Calculated properties

FeTb3B7 (No. 63) | r2SCAN | μ_Fe (excl. 4f moments) 0.36 Bohr magnetons
rhombohedral perovskite NiPrO3 | r2SCAN+U | μ_Ni (excl. 4f moments) 1.18 Bohr magnetons | μ_O (excl. 4f moments) -0.08 Bohr magnetons
Sn3Tb5Li (No. 193) | r2SCAN | μ_Li (excl. 4f moments) 0.09 Bohr magnetons | μ_Sn (excl. 4f moments) -0.06 Bohr magnetons
PuNd3Pr2N6 (No. 12) | r2SCAN | μ_Pu (excl. 4f moments) 3.96 Bohr magnetons
HoFe4Al8 (I4/mmm) | r2SCAN | μ_Ho (excl. 4f moments) -0.10 Bohr magnetons | μ_Fe (excl. 4f moments) 1.99 Bohr magnetons
Pr2Co14Al3 (R-3m) | r2SCAN | μ_Pr (excl. 4f moments) -0.19 Bohr magnetons | μ_Al (excl. 4f moments) -0.08 Bohr magnetons
PuCu2ErO2S2 (No. 99) | r2SCAN | μ_Pu (excl. 4f moments) 4.29 Bohr magnetons
Co9ErSi2 (No. 141) | r2SCAN | μ_Er (excl. 4f moments) -0.18 Bohr magnetons | μ_Si (excl. 4f moments) -0.08 Bohr magnetons
Dy3Co11B4 (P6/mmm) | r2SCAN | μ_B (excl. 4f moments) -0.03 Bohr magnetons
NpTb3Rb4S8 (No. 166) | r2SCAN+rVV10 | μ_Np (excl. 4f moments) 3.62 Bohr magnetons
NpTm3Rb3S8 (No. 166) | r2SCAN+rVV10 | μ_Np (excl. 4f moments) 2.93 Bohr magnetons
IrDyF7 (No. 4) | r2SCAN | μ_Ir (excl. 4f moments) 0.50 Bohr magnetons
MoHoSr2O6 (No. 14) | r2SCAN+U | μ_Mo (excl. 4f moments) 0.54 Bohr magnetons
Ba2TmReO6 (Fm-3m) | r2SCAN | μ_Re (excl. 4f moments) 0.92 Bohr magnetons | μ_O (excl. 4f moments) 0.04 Bohr magnetons
RhTb6Br10 (No. 2) | r2SCAN+rVV10 | μ_Rh (excl. 4f moments) -0.06 Bohr magnetons
Mo2Dy2O7 (No. 88) | r2SCAN+U | μ_Mo (excl. 4f moments) 1.15 Bohr magnetons
PaNd2Rb2S6 (No. 12) | r2SCAN+rVV10 | μ_Pa (excl. 4f moments) 0.89 Bohr magnetons
Fe17Tm2C3 (No. 166) | r2SCAN | μ_Tm (excl. 4f moments) -0.11 Bohr magnetons | μ_C (excl. 4f moments) -0.13 Bohr magnetons
TmFe4B (P6/mmm) | r2SCAN | μ_B (excl. 4f moments) -0.19 Bohr magnetons
RuTb7I12 (No. 148) | r2SCAN+rVV10 | μ_Ru (excl. 4f moments) -0.09 Bohr magnetons
CuHo2Ge4O12 (No. 2) | r2SCAN+U | μ_Cu (excl. 4f moments) 0.74 Bohr magnetons
Mo2Sm2O7 (No. 88) | r2SCAN+U | μ_Mo (excl. 4f moments) 1.17 Bohr magnetons
Ir2Ho5O12 (No. 12) | r2SCAN | μ_Ir (excl. 4f moments) 0.65 Bohr magnetons
NdCdTl (P63/mmc) | r2SCAN | μ_Nd (excl. 4f moments) 0.14 Bohr magnetons